[DFT (r2SCAN)] Cd₅MgTe₆ (C222): volume = 35.0 A^3/atom
[DFT-PBEsol] Cu₇Ir (Fm-3m): electrical resistivity at 300 K = 7.7 μΩ-cm
[LC-ωPBE] IrPbNaH₆ (F-43m): calculated VBM–CBM gap = 7.62 eV
[TASK] ordered Ba₀.₅Sr₀.₂₅Ca₀.₂₅O (P2/m): electron effective mass m* = 0.55 m₀
[DFT-PBEsol] ordered LiBa₀.₅Sr₀.₅Sb (P-3m1) (remark: doubtful): static dielectric constant = 27.1
[hybrid DFT (HSE06)] CdPt₂Fe (P4/mmm) (remark: without LO-TO splitting): highest optical phonon frequency at Γ = 238 cm^-1
[hybrid DFT (HSE06)] Ba2MgAlBO6 (R3m) (remark: doubtful: it includes the strain energy of another functional's geometry): E_mix (ref. Ba₂MgB₂O₆ and Ba₂MgAl₂O₆, both R-3m) = 16.27 meV/atom
[hybrid DFT (HSE06)] ZrNiF₆ (R-3): calculated VBM–CBM gap = 6.35 eV
[HISS+SOC] ordered BePbP₁.₅Sb₀.₅ (C2), same cell size and shape as Be₂Sn₂P₃Sb (remark: doubtful): calculated VBM–CBM gap = 0.30 eV
[DFT (r2SCAN)] WCrO4 (Immm): max. atomic spin moment ms = 2.501 μ_B
[PET-OMat-S (machine-learned potential)] AuPt₆Sb (Fm-3m): compression modulus = 195 GPa
[r2SCAN0] Sc₃YO₈ (Cm), (010) biaxial strain, ε = -0.8%: calculated minimum vertical band gap = 6.692 eV